amorphous Co35Mo65 (melt-quenched, begun with parallel moments, atoms at rest, two spin channels in parallel) was studied in r2SCAN + Kubo-Greenwood on PBEsol geometries (remark: the same calculation in PBEsol missed its lab check on glasses; spin mixing could raise it; this functional tends to overestimate metals' moments; a learned potential made the glass), where its residual resistivity ρ_0 equals 111 μΩ·cm.
a short-circuited W(110)/ZrO2(001)/W(110) capacitor with a polar Pca2_1 film (8 cation planes thick, bcc W strained to fit the film, abrupt single-domain model, polarization counted from cubic fluorite, with 1 O added for each outermost cation at its top interface, polarized away from the top interface) was studied in RPBE on r2SCAN+rVV10 geometries (remark: not checked against measurements), where its top-interface n-type SBH change from its stoichiometric value equals 0.28 eV.
Within rev-vdW-DF2, the band of the rock of CH3 bonded to N (the 2nd highest in wavenumber of 4 such; one mode per cell) at the reacting site after the step Hf(NMe2)4 → Hf(NMe2)3* + NMe2* on clean Ir(111) surface (1.0 nm² cell) (remark: such values missed their lab check in r2SCAN+rVV10; the product may have lower forms) is found to have a harmonic vibrational wavenumber ν̃ of 1154 cm^-1.
Within r2SCAN meta-GGA, an In atom (neighbours O at 2.07, 2.07, 2.07 and 2.13 Å; nearest metal Zn at 3.22 Å; 2.13 Å from the defect) at an O vacancy (charge +2; the missing O was bonded to 2 In and 2 Zn; nearest metals In at 2.1 Å, In at 2.2 Å, Zn at 2.4 Å, Zn at 2.7 Å and Zn at 3.3 Å) in indium zinc oxide (amorphous, 1 In per 1 Zn) (remark: not checked against measurements; a learned potential made the glass; without the cell's charged background, about 0.2 eV higher per unit of positive charge; with the core hole its sign may differ) is found to have an In 1s BE shift (initial state only) vs. mean In BE of the defect-free film of 0.39 eV and an initial-state In 1s core-level shift (CLS) from the same atom's binding energy in the pristine structure of 0.63 eV.
A Ga atom (bonded to 4 O; 3.68 Å from the defect) at an O vacancy (charge +2; the missing O was bonded to 1 In, 1 Ga and 1 Zn; nearest metals In at 2.1 Å, Zn at 2.3 Å, Ga at 2.6 Å, Ga at 3.7 Å and Ga at 3.9 Å) in a-InGaZnO (In:Ga:Zn = 1:2:1) was studied in LAK on r2SCAN geometries (remark: such values missed their lab check; a learned potential made the glass), where its C_Q(⁷¹Ga) equals 16.1 MHz.
The reaction In-O + HBr → In-Br + H-O of one molecule with one In-O bond in In2O3 (amorphous) (at one 2.19 Å bond picked as typical, with the attacked In bonded to 6 O, and the leaving O to 4 In at angles of 97°, 98° and 99° to the bond) was studied in rev-vdW-DF2 on r2SCAN+rVV10 geometries (remark: the same calculation in r2SCAN+rVV10 missed its lab check on reaction energies; a learned potential made the glass; other bonds change too; the search is unsure in glasses with a metal; the molecule falls apart with no barrier), where its reaction energy ΔE referenced to the isolated molecule and the bare glass, negative if favorable equals 1.23 eV.
Within rev-vdW-DF2, the dissociation of adsorbed CH3CH2I to adsorbed CH2CH2I and H on Rh(111) with 1.9 preadsorbed acetylacetonate ligands per nm² (1.57 nm² cell, acac: acetylacetonate) (remark: not checked against measurements; an adsorbed state may be short-lived) is found to have a reaction energy for separately adsorbed reactants and products of 0.22 eV.
a single Ni adatom at an A step (with a square microfacet) of Ag(111) was studied in transition-state theory on RPBE with r2SCAN+rVV10's prefactor (remark: the same calculation in r2SCAN+rVV10 missed its lab check on barriers; functionals disagree on its spin; the prefactor is assumed, and may be tenfold off), where its single-path rate of adatom descent at the step via atomic exchange at 25 °C equals 9.2e+09 s⁻¹, its single-path rate of adatom descent at the step via atomic exchange at 100 °C equals 2.7e+10 s⁻¹ and its single-path rate of adatom descent at the step via atomic exchange at 250 °C equals 9.4e+10 s⁻¹.